Simulation summary

Mg2YPt9 (P4/mmm), substitutional Ag on the Mg site (Ag_Mg), 1 of 4 replaced by r²SCAN+SOC → substitution energy 2.62 eV
InTe (R-3m), two-dimensional (2D) nanosheet, 2 monolayers by optB86b-vdW → hole mass (harmonic mean over directions) 1.651 m_e
Ta3Ru4Al (P4/mmm), (110) slab, 8.6 Å slab by MACE-MPA-0 (machine-learned potential) → surface energy 2.06 J/m2
Mn3Co8Si5 (Pm-3m) by r²SCAN+rVV10 → density of states within about 0.4 eV of the Fermi level 0.228 states/eV per atom, spin polarisation near the Fermi level 88.44 %, largest spin moment on one atom 3.268 μB
perovskite ZnGeO3 (Pnma), substitutional Ru on the Ge site (Ru_Ge), 1 of 8 replaced by r²SCAN+D3(BJ)-ATM → substitution energy 2.47 eV
Mn4Co3Ni (I4/mmm), (100) slab, 4.0 Å slab by HSE06 → density of states within about 0.2 eV of the Fermi level 0.172 states/eV per atom, largest spin moment on one atom 3.959 μB
La2NTe (P4/nmm), (100) slab, 9.4 Å slab by r²SCAN+D3(BJ) → work function 2.38 eV
Pd2Si (Fm-3m) by PET-OMat-S (machine-learned potential) → shear modulus (Hill average) 35.36 GPa, Young's modulus (Hill average) 98.66 GPa, elastic constant C11 195.5 GPa, elastic constant C12 137.7 GPa, elastic constant C44 40.46 GPa, Poisson's ratio (Hill average) 0.395
Sr2ScO3F (P4/nmm), (100) slab, 10.1 Å slab by SOGGA → ionization energy 3.94 eV
SnGe3STeSe2 (Pm) by SevenNet-l3i5 (machine-learned potential) (remark: doubtful: the cell and its end members may not have kept one structure) → energy of mixing from SnGe3STe3 and SnGe3SSe3 in the Pm structure -5.705 meV/atom
h-W2N3, two-dimensional (2D) nanosheet, 2 monolayers by LDA → work function 7.36 eV
VAlO3 (P2_1/m) by r²SCAN+D3(BJ)-ATM (remark: not the ground state) → largest spin moment on one atom 1.683 μB
Hf2NiCu3Al2 (P3m1) by MACE-MPA-0 (machine-learned potential) (remark: without LO-TO splitting) → highest zone-center phonon frequency 323 cm-1
Ni4Zn (R-3m), (10-11) slab, 8.6 Å slab by PBEsol → density of states within about 0.2 eV of the Fermi level 1.381 states/eV per atom, spin polarisation near the Fermi level -63.13 %, largest spin moment on one atom 0.733 μB
Au2Cu3 (Immm) by MACE-MPA-0 (machine-learned potential) → volume 14.6 Å³/atom
Y2Zn6Ge3 (P-62m), (10-10) slab, 19.4 Å slab by HSE06 → density of states within about 0.2 eV of the Fermi level 0.238 states/eV per atom
MnBi2GeS6 (R3), substitutional Mg on the Bi site (Mg_Bi) (site 1 of 2), 1 of 6 replaced by PBEsol (remark: not the ground state; doubtful: the moment doesn't fit the electron count, so bands are partly filled on this k-mesh) → net spin moment of the cell 8.875 μB, largest spin moment on one atom 2.765 μB
Hg4Sn2SiGeAs8 (Amm2) by HSE06 → calculated band gap 0.00 eV
V2CS (R-3m), neutral S vacancy (Vac_S), simulation box of 28 atoms by LDA → density of states within about 0.4 eV of the Fermi level 0.750 states/eV per atom
CaCu4P2 (P42/mnm), (001) surface, 9.4 Å film by BLYP → work function 3.64 eV
FeCoHfSi2 (I-4m2) by PBEsol → density of states within about 0.4 eV of the Fermi level 0.568 states/eV per atom
InSn2Br5 (Fmmm), substitutional Zn on the In site (Zn_In), 1 of 4 replaced by SOGGA (remark: doubtful: it includes the strain energy of another functional's geometry) → substitution energy 1.87 eV
Be2Zn4SSe5 (P3m1), neutral Be-on-Zn antisite (site 1 of 4), 48-atom cell, from the pure elements by AM05 (remark: doubtful: it includes the strain energy of another functional's geometry) → formation energy -0.11 eV
HfTiN2 (R-3m) by BEEF-vdW → density of states within about 0.2 eV of the Fermi level 0.412 states/eV per atom, mean Fermi velocity 6.157 10⁵ m/s
TiTa5 (P2_1/m), (100) slab, 10.7 Å slab by r²SCAN+D3(BJ) → density of states within about 0.2 eV of the Fermi level 1.414 states/eV per atom
Y5PtAu4 (P4/mmm) by HSE12s → calculated band gap 0.00 eV
Sc6As5Se (C2/m), (010) slab, 17.2 Å slab by PBEsol → surface energy 1.59 J/m2
BaZn2Si2O7 (Cmcm), substitutional Ge on the Si site (Ge_Si), 1 of 4 replaced by HSE06 → calculated widest gap near the Fermi level 5.048 eV, calculated gap between filled and empty levels 5.048 eV
IrRhAl2 (Fm-3m), (110) slab, 10.5 Å slab by PBEsol → surface energy 2.08 J/m2
Cs2HgBr (Cmcm), (001) slab, 7.7 Å slab by r²SCAN+SOC (remark: doubtful: it includes the strain energy of another functional's geometry) → surface energy 0.19 J/m2
La2Ni2Ga (C2/c), (010) slab, 8.2 Å slab by EV93 → calculated band gap 0.00 eV
CaNi2Ga2 (P4/nmm), (100) slab, 6.2 Å slab by HSE06 → work function 3.79 eV